Simulation summary

According to HISS, a Se vacancy with added N near the interface of amorphous HfO2 on monolayer WSe2 (1.6 Å into the monolayer WSe2 from interface 1) (remark: one site in one model; not checked against measurements) has a passivation reaction energy (negative if exothermic) exchanging atoms with N2 molecules (Fermi level at mid-gap of monolayer WSe2) of -2.07 eV and a passivation reaction energy (negative if exothermic) from NH3, releasing 3/2 H2 (Fermi level at mid-gap of monolayer WSe2) of -0.85 eV.
At the rev-vdW-DF2//r2SCAN+rVV10 level, the etch step *MoO2F + *F → MoO2F2(g) (the Mo is an adatom, and takes F from the terrace) on Mo(110) + 3.6 F nm⁻² (terrace) (1.12 nm² surface cell) (remark: not checked against measurements) shows a product desorption energy of 3.82 eV and a ΔE$_{des}$ of the volatile product from its most stable adsorbed configuration located of 4.07 eV.
According to PBEsol on r2SCAN geometries, F on O's site (1.6 Å into the monoclinic HfO2(010) from the electrode's outer plane; nearest its centre are F at 0.0 Å, Ti at 2.0 Å and Hf at 2.0 Å) in a stack of TiN(001)/m-HfO$_{2}$(010)/TiN(001) stack with 7.5 extra O atoms per nm² (remark: atoms' shifts narrowly missed their lab check; one small model of the interface) has an initial-state Ti 2p binding energy shift due to the defect, for a single atom 2.0 Å from the defect centre of 0.08 eV, an initial-state Hf 4f binding energy shift due to the defect, for a single atom 2.0 Å from the defect centre of 0.37 eV, an initial-state O 1s binding energy shift due to the defect, for a single atom 2.5 Å from the defect centre of 0.16 eV, an initial-state O 1s binding energy shift due to the defect, for a single atom 2.6 Å from the defect centre of 0.04 eV, an initial-state N 1s binding energy shift due to the defect, for a single atom 2.6 Å from the defect centre of 0.08 eV and an initial-state O 1s binding energy shift due to the defect, for a single atom 2.7 Å from the defect centre of 0.03 eV.
According to r2SCAN-D4//ωB97X-D3(BJ), O⁻ production by DEA to gas-phase MoO$_{2}$Cl with MoOCl as the neutral fragment (remark: not checked against measurements) has a thermodynamic threshold energy at 0 K of 4.98 eV.